DFT results

La$_{4}$MgSi$_{3}$O$_{13}$ (P6$_{3}$), 300 K
functional: DFT (r2SCAN)
lattice thermal conductivity along the a axis: 1.6 W/(m·K)
lattice thermal conductivity along [010]: 1.6 W/(m·K)
phonon thermal conductivity parallel to c: 1.8 W/(m·K)

Pr2Ta2O7Cl2 (C2/m), at 600 K
functional: DFT (r2SCAN)
κ$_{lat}$: 3.3 W/(m·K)
lattice contribution to thermal conductivity in the isotopically pure limit: 3.4 W/(m·K)
κ$_{lat}$ (grain size 100 nm): 2.8 W/(m·K)
phonon thermal diffusivity: 1.3 mm²/s
heat capacity at constant volume (C$_{v}$): 2.61 MJ/(m³ K)
heat-capacity-weighted relative anharmonic linewidth (% of phonon frequency): 4.1

RuIrF6 (R-3), at 300 K
functional: DFT (r2SCAN)
lattice thermal conductivity along the a axis: 16 W/(m·K)
lattice thermal conductivity along [010]: 16 W/(m·K)
phonon thermal conductivity parallel to c: 23 W/(m·K)

Ba3B6O11(OH)2 (Pc), at 600 K
functional: DFT (r2SCAN)
κ$_{lat}$: 1.2 W/(m·K)
lattice contribution to thermal conductivity in the isotopically pure limit: 1.2 W/(m·K)
κ$_{lat}$ (grain size 100 nm): 1.1 W/(m·K)
phonon thermal diffusivity: 0.42 mm²/s
heat capacity at constant volume (C$_{v}$): 2.85 MJ/(m³ K)
heat-capacity-weighted relative anharmonic linewidth (% of phonon frequency): 7.5